Calculated properties

V_O plus 2 N replacing 2 neighboring O, near the a-HfO$_2$/a-InGaZn$_4$O$_7$ heterointerface, 0.2 Å into the amorphous HfO2 from interface 1
functional: HSE
remark: one site in one model; the defect moves or rebonds away from this site; a lower structure may be missing; involves a charge at which two N have bonded as N2 or its anion; its depth differs with its charge; not checked against measurements
passivation reaction energy (negative if exothermic) exchanging atoms with N2 molecules and O2 molecules (Fermi level at mid-gap of amorphous InGaZn4O7): 2.51 eV